DFT results

Calculations on interstitial N in Ti2InN in P63/mmc with r²SCAN yield a binding energy for single-N insertion of 0.11 eV, a partial atomic volume of a single added N atom of 13.2 Å^3 and a net spin moment change of the simulation cell after inserting one nitrogen atom of 0.25 Bohr magnetons.

Calculations on a N interstitial defect in Fe2CoSn3 in Cmmm with r²SCAN yield a binding energy for single-N insertion of -1.48 eV, a partial atomic volume of a single added N atom of 4.2 Å^3 and a net spin moment change of the simulation cell after inserting one nitrogen atom of -1.34 Bohr magnetons.

Calculations on a N interstitial defect in Sr3Al5 in P63/mmc with r²SCAN (remark: in a cell of 16 atoms) yield a binding energy for single-N insertion of 1.42 eV and a partial atomic volume of a single added N atom of -3.0 Å^3.

With r²SCAN, we obtain for a N interstitial defect in Bi2Mg4O9 in P-3c1 a binding energy for single-N insertion of -3.98 eV, a partial atomic volume of a single added N atom of 21.3 Å^3 and a net spin moment change of the simulation cell after inserting one nitrogen atom of 1 Bohr magnetons.

Calculations on interstitial N in V4C3 in Cmmm with revTPSS yield a binding energy for single-N insertion of 1.94 eV, a partial atomic volume of a single added N atom of 2.5 Å^3 and a net spin moment change of the simulation cell after inserting one nitrogen atom of 0.00 Bohr magnetons.

With PBEsol, we obtain for interstitial N in Ti3Ga2N in P4132 a binding energy for single-N insertion of -0.44 eV, a partial atomic volume of a single added N atom of 9.9 Å^3 and a net spin moment change of the simulation cell after inserting one nitrogen atom of 0.00 Bohr magnetons.

With r²SCAN, we obtain for a N interstitial defect in AlRuO4 in P21/c (remark: with the framework broken) a binding energy for single-N insertion of -3.31 eV.

Calculations on interstitial N in Ba2ZnGa in P21/m with r²SCAN yield a binding energy for single-N insertion of 0.90 eV, a partial atomic volume of a single added N atom of 10.7 Å^3 and a net spin moment change of the simulation cell after inserting one nitrogen atom of -5.05 Bohr magnetons.